Q: What does r2SCAN give for the FeCoB2 (1 0 0) surface (space group I-4m2, No. 119) (7.3 Å film) (remark: doubtful: it includes the strain energy of another functional's geometry)?
A: The surface energy is 3.3 J/m^2.

Task: estimate the PW91 result for the Ni2InBi (1 0 0) surface (space group Pmn2_1, No. 31) (4.0 Å film) (remark: doubtful: it includes the strain energy of another functional's geometry).
Answer: surface energy 0.8 J/m^2

Q: What does MACE-MPA-0 (machine-learned potential) give for the (10-10) surface of Be2Cr (space group P63/mmc) (7.3 Å film)?
A: The surface energy is 2.7 J/m^2.

Q: What does PET-MAD-S 1.6 (machine-learned potential) give for the Ru2SnSeS2 (0 1 0) surface (space group Pc, No. 7) (6.0 Å film)?
A: The surface energy is 1.0 J/m^2.

Task: estimate the LDA result for the (010) surface of BiSeCl (space group Pnma) (4.2 Å film) (remark: doubtful: it includes the strain energy of another functional's geometry).
Answer: surface energy 0.3 J/m^2

Q: What does CHGNet 0.3.0 (machine-learned potential) give for the CoNiF4 (0 1 0) surface (space group Cmmm, No. 65) (10.0 Å film)?
A: The surface energy is 0.4 J/m^2.

Q: What does MS2 give for the CsRbSiBrI5 (0 1 0) surface (space group Imm2, No. 44) (11.9 Å film) (remark: doubtful: it includes the strain energy of another functional's geometry)?
A: The surface energy is 0.1 J/m^2.

Q: What does PBE give for the In2AlAs2Sb (11-20) surface (space group P3m1, No. 156) (8.6 Å film) (remark: doubtful: it includes the strain energy of another functional's geometry)?
A: The surface energy is 0.3 J/m^2.

Q: What does PBE give for the (110) surface of ZrSi2 (space group Cmcm) (7.1 Å film) (remark: doubtful: it includes the strain energy of another functional's geometry)?
A: The surface energy is 1.8 J/m^2.

Task: estimate the SevenNet-0 (machine-learned potential) result for the Hf2ZrC3 (10-10) surface (space group P-3m1, No. 164) (11.4 Å film).
Answer: surface energy 3.6 J/m^2

Task: estimate the revPBE+D3(BJ) result for the (11-20) surface of ZnSiN2 (zinc silicon nitride) (space group P3m1, No. 156) (4.6 Å film) (remark: doubtful: it includes the strain energy of another functional's geometry).
Answer: surface energy 1.9 J/m^2

Task: estimate the WC result for the (10-10) surface of wurtzite CdSe (space group P63mc) (11.2 Å film).
Answer: surface energy 0.3 J/m^2